Computed values

1. silicon (Si) (Fd-3m, #227), rhodium impurity on a silicon site at a pure-edge Lomer dislocation, Burgers vector 1/2⟨110⟩, line along ⟨110⟩, glide plane (001), core structure: 5/7 ring, one defect per 15.4 Å of line: HSE06 on r2SCAN geometries (remark: the same calculation in r2SCAN missed its lab check; the crystal between the cell's cores is strongly sheared) defect–dislocation interaction energy at E_F = E_g/2 above the VBM, attraction counted as positive, charge -1 at the core and +1 in bulk 0.96 eV, defect–dislocation interaction energy at defect charge q = +1, with attraction counted as positive 0.42 eV, defect–dislocation interaction energy at defect charge q = 0, with attraction counted as positive 0.72 eV, defect–dislocation interaction energy at defect charge q = -1, with attraction counted as positive 1.28 eV